Calculated properties

pristine InP (110) facet by PBEsol ΔSCF on r2SCAN+rVV10 geometries → BE(P 2p3/2) relative to E_vac for interior atoms ~4 Å beneath the surface (single-line experimental calibration) 133.51 eV